Calculated properties

BaTeF (space group C2/m) | r2SCAN+rVV10 | nearest neighbours (Ba–F): 2.69 Å | nearest neighbours (Te–Te): 2.73 Å
strontium tantalum oxide (Sr₅Ta₅O₁₇) (space group Pnnm) | DFT (r2SCAN) | states at the Fermi level per eV per atom of its element (Sr 4d): 0.016 | states at the Fermi level per eV per atom of its element (Ta 5d): 0.39 | states at the Fermi level per eV per atom of its element (O 2p): 0.017
C₁₀H₂₀MnO₁₂ (space group P-1) | r2SCAN+U+rVV10 | elastic constant (C24): -2.2 GPa | elastic constant (C25): 5.1 GPa | elastic constant (C26): -8.5 GPa | elastic constant (C34): -5.9 GPa | elastic constant (C35): 13.5 GPa | elastic constant (C36): -11.5 GPa
Pt5B2 (space group C2/c) | DFT (r2SCAN) | volume: 13.4 Å³/atom
rubidium copper mercury chloride (Rb₃Cu₂HgCl₉) (space group P-3m1) | r2SCAN+U+rVV10 | magnetic moment: 0.00 μB/atom
Ni-Pd-Sn compound Ni₂PdSn (space group Fm-3m) | DFT (r2SCAN) | reflectance (450 nm): 46 % | reflectance (550 nm): 54 % | reflectance (633 nm): 59 % | reflectance (650 nm): 60 %
Ba2PtSi (space group R3m) | r2SCAN+rVV10 | absorption of a small sphere in water (400 to 700 nm): 36 μm²/μm³ | absorption of a small sphere in water (700 to 1350 nm): 6.8 μm²/μm³
Zr₂FeCoIr₂Al₂ (space group P-4m2) | DFT (r2SCAN) | mean Bader basin volume (Zr): 11.9 Å³ | mean Bader basin volume (Fe): 14.9 Å³ | mean Bader basin volume (Co): 14.8 Å³ | mean Bader basin volume (Ir): 26.2 Å³ | mean Bader basin volume (Al): 6.8 Å³
SrCaMnTe3 (space group Cmcm) | r2SCAN+rVV10 (remark: elastically unstable) | elastic constant (C44): -6.6 GPa | elastic constant (C55): 21.9 GPa | elastic constant (C66): 28.5 GPa
sodium silver bromide (NaAg₂Br₃) (space group I4/mmm) | r2SCAN+rVV10 | mean Bader charge (Na): 0.87 e | mean Bader charge (Ag): 0.52 e | mean Bader charge (Br): -0.64 e
Y₂Sc₄Si₃O₂ (space group I4/mmm) | DFT (r2SCAN) | unscreened plasma energy of free electrons: 2.07 eV | least unscreened plasma energy over polarisations: 1.28 eV | lowest plasmon: 9.53 eV | sunlight absorbed by an opaque piece: 56 % | daylight through a 10 nm film: 33 % | width of hyperbolic range: 0.00 eV
Zr2RuAg (space group P4/mmm) | DFT (r2SCAN) | states at the Fermi level per eV per atom of its element (Zr 4d): 1.14 | states at the Fermi level per eV per atom of its element (Ru 4d): 0.41 | states at the Fermi level per eV per atom of its element (Ag 4d): 0.098